First-principles data

1. Cs<sub>4</sub>TlI<sub>4</sub>Cl in I4, tetragonal, ε_[100] = +0.8%, uniaxial: r2SCAN meta-GGA (remark: without LO-TO splitting) highest zone-center phonon frequency 105 cm⁻¹
2. As4SiS8 in F-43m: r2SCAN meta-GGA (remark: without LO-TO splitting) highest zone-center phonon frequency 470 cm⁻¹
3. 1T-VTe<sub>2</sub> in P-3m1, trigonal, [1-100], [11-20] shear strain component = +4.5%: r2SCAN+D3(BJ) (remark: without LO-TO splitting) highest zone-center phonon frequency 267 cm⁻¹
4. BaSr<sub>2</sub>S<sub>3</sub> in Immm, orthorhombic: DFT (PBEsol) (remark: without LO-TO splitting) highest zone-center phonon frequency 220 cm⁻¹